First-principles data

| Compound | Symmetry | System | experiment | Functional | Remark | Result |
|---|---|---|---|---|---|---|
| crystalline Ta₃AlN₄ deposited on a-ZrO₂, with 7 interfacial O atoms per nm² | - | - | - | r2SCAN with HSE06 band edges | a learned potential made the glass; doubtful | φBp 3.862 eV |
| a-Hf₀.₇Al₀.₃O₁.₃₅N₀.₃₄ on GaN | - | - | - | r2SCAN with hybrid band edges | a learned potential made the glass | valence-band offset ΔEv (hole barrier) 0.088 eV |
| MoSTe/Mo₀.₂₅W₀.₇₅Se₂ vdW heterojunction | - | - | - | r2SCAN+rVV10 with HSE06 band edges | - | ΔEc (MoSTe relative to Mo₀.₂₅W₀.₇₅Se₂) 0.269 eV |
| Pd2Ga on Ga2AsP(001) | - | - | - | r2SCAN with HSE06 band edges | this method failed its lab check | φBn 1.24 eV; φBp 0.57 eV |
| interface between Nb(110) and tetragonal zirconia-structured HfO₂(001) | - | - | - | r2SCAN+rVV10 with HSE06 band edges | - | φBn 1.68 eV |
| hexagonal MoP(0001)/trigonal Ge₂As₂Te₅(0001) interface | - | - | - | r2SCAN+rVV10 with HSE06 band edges | this method failed a lab check: a barrier's change between two metals on one substrate | φBn 0.10 eV; φBp 0.35 eV |
| tetragonal Zr₂Si(001)/tetragonal NdOBr(001) interface | - | - | - | r2SCAN+rVV10 with HSE06 band edges | this method failed a lab check: a barrier's change between two metals on one substrate; 4f levels left out | φBn 1.07 eV; φBp 4.43 eV |
| tetragonal MgF₂(100)/MoS₂ monolayer interface | - | - | - | r2SCAN+rVV10 | this method missed its lab check | film ε∞,zz (z along the surface normal) 1.96 |
| Cu deposited on a-SiO₂ | - | - | - | r2SCAN with HSE06 band edges | a learned potential made the glass; doubtful | φBp 5.068 eV |
| Ni(111) on SnO2(101) (rutile structure) | - | - | - | r2SCAN+rVV10 | - | interface distance d_int 1.48 Å |
| CrB-type NiB(010)/tetragonal Sr₄P₂O(001) interface | - | - | - | r2SCAN+rVV10 with HSE06 band edges | this method failed a lab check: a barrier's change between two metals on one substrate | φBn 0.58 eV; φBp 1.32 eV |
| Y3Au2 on SiGe(001) | - | - | - | r2SCAN | - | interface energy -0.95 J/m² |
| largely disordered Cd deposited on a-ZrO₂, with 4.5 interfacial O atoms per nm² | - | - | - | r2SCAN with HSE06 band edges | a learned potential made the glass; doubtful | φBp 3.206 eV |
| W(110) on Li2O(111) (antifluorite structure) | - | - | - | r2SCAN+rVV10 with HSE06 band edges | - | φBn 4.84 eV |
| Ge/Hg₀.₀₆₂₅Zn₀.₇₅Cd₀.₁₈₇₅S₀.₂₅Se₀.₇₅ interface, strained to Ge (110) | - | - | - | HSE06 with spin–orbit coupling | this method failed a lab check: barrier for electrons | ΔEc (Hg₀.₀₆₂₅Zn₀.₇₅Cd₀.₁₈₇₅S₀.₂₅Se₀.₇₅ relative to Ge) -0.210 eV |
| Ga substituting for Ge at the Al(001)/Ge(001) interface | - | at a coverage of 1.55 × 10¹⁴ atoms cm⁻² | - | HSE06 | an idealized interface; the same calculation in r2SCAN failed its lab check | electron Schottky barrier height 0.53 eV; p-type Schottky barrier height 0.22 eV |
| cubic CoSi₂(111)/hexagonal Ti₃Se₄(10-10) interface | - | - | - | r2SCAN+rVV10 | - | shortest nearest-neighbor distance across the interface 2.46 Å; work function difference (CoSi₂ minus Ti₃Se₄) 1.58 eV |
| β-Si₃N₄/Si(111) interface | - | - | - | r2SCAN+rVV10 | an idealized interface; not checked against measurements | reciprocal of the relaxed-ion interface capacitance per unit area 11.6 m²/F; interface contribution to EOT (relaxed ions) 4.0 Å |
| YGa₆/GaSb(001) interface | - | - | - | r2SCAN with HSE06 band edges | this method failed its lab check | φBn 0.44 eV; φBp 0.10 eV |
| Fm-3m KBr(100) on P212121 BaSiO3(001) | - | - | - | r2SCAN+rVV10 with HSE06 band edges | - | ΔEv (KBr relative to BaSiO₃) 0.20 eV; ΔEc (KBr relative to BaSiO₃) -0.74 eV |
| CuGaSe₂ | #122 | - | electronic permittivity = 7.3 (chalcopyrite, from refractive index squared) | r2SCAN | a coarse k-mesh leaves it low | electronic dielectric constant 8.8 |
| orthorhombic CaSnO₃(100)/cubic PbSe(110) interface | - | - | - | r2SCAN+rVV10 | - | ideal work of separation (W_sep) 0.76 J/m²; shortest nearest-neighbor distance across the interface 2.30 Å; interface dipole Δ 0.55 eV |
| largely disordered Ti₃Ni deposited on a-ZrO₂, with 2 interfacial O atoms per nm² | - | - | - | r2SCAN with HSE06 band edges | a learned potential made the glass; doubtful | φBp 4.289 eV |
| ScIr₂/GaN(10-10) interface | - | - | - | r2SCAN with HSE06 band edges | this method failed its lab check | φBn 1.43 eV; φBp 1.73 eV |
| body-centered cubic Ta(110)/tetragonal BaTiO₃(110) interface | - | - | - | r2SCAN+rVV10 with HSE06 band edges | this method failed a lab check: a barrier's change between two metals on one substrate | φBn 0.03 eV; φBp 3.26 eV |
| interface between Ir(001) and SrF₂(110) | - | - | - | r2SCAN+rVV10 | this method failed a lab check: a work of adhesion's change between two substrates | separation work 0.57 J/m²; work of adhesion (capped at twice the metal surface energy) 0.57 J/m²; θc 147 ° |
| cubic PdCu₃(100)/hexagonal CdSe(11-20) interface | - | - | - | r2SCAN+rVV10 | - | shortest nearest-neighbor distance across the interface 2.43 Å; interface dipole Δ 0.37 eV |
| trigonal BiPO₄(0001)/trigonal Ge₂As₂Te₅(0001) interface | - | - | - | r2SCAN+rVV10 | - | ideal work of separation (W_sep) 0.32 J/m²; shortest nearest-neighbor distance across the interface 2.85 Å; interface dipole Δ 0.62 eV |
| stannite-type Cu₂CdSnTe₄(101)/tetragonal SnO₂(110) junction | - | - | - | r2SCAN+rVV10 with HSE06 band edges | - | ΔEv (Cu₂CdSnTe₄ relative to SnO₂) 2.89 eV; ΔEc (Cu₂CdSnTe₄ relative to SnO₂) 0.55 eV |
| N_Si at the CoSi₂(110)/Si(110) interface | - | at a coverage of 1.59 × 10¹⁴ atoms cm⁻² | - | HSE06 | another sort of site lies lower; a coarse k-mesh; a lone dopant may differ; an idealized interface; the same calculation in r2SCAN failed its lab check | change in n-type Schottky barrier height (doped − undoped) 0.09 eV |
| SiO₂(amorphous)/HfO₂(largely crystalline) with a layer of 75% Nd–25% Mo mixed oxide | - | - | - | r2SCAN with HSE06's opening | a learned potential made the glass; 4f levels left out | calculated slab bandgap 3.642 eV |
| hexagonal C(0001)/Fe2P-type Pd₂Si(0001) interface | - | - | - | r2SCAN+rVV10 | - | ideal work of separation (W_sep) 0.53 J/m²; shortest nearest-neighbor distance across the interface 2.97 Å; work function difference (C minus Pd₂Si) -0.28 eV |